## BaSnF6 [R-3m, rhombohedral]
HSE results
theoretical band gap: 7.50 eV

## Mg7Se2Te5 [R3m]
PBEsol0+SOC results
theoretical band gap: 3.02 eV

## KLu2FeO6 [R-3, rhombohedral]
r²SCAN+rVV10 results
theoretical band gap: 1.28 eV

## ordered VI0.75Br1.25 [Cm, monoclinic]
HSE06+D3(BJ) results
remark: not the ground state
theoretical band gap: 3.63 eV

## Al4N3As [Cm, monoclinic]
HISS results
remark: doubtful
theoretical band gap: 0.89 eV

## CaMgIn [P4/nmm, tetragonal], at p = 3 GPa
LDA (VWN) results
theoretical band gap: 0.00 eV

## Mg3Te2S [Cc, monoclinic], (001)-plane biaxial strain: -1.5%
r²SCAN results
theoretical band gap: 3.05 eV

## TiVGe [Ima2, orthorhombic]
HSE results
theoretical band gap: 0.00 eV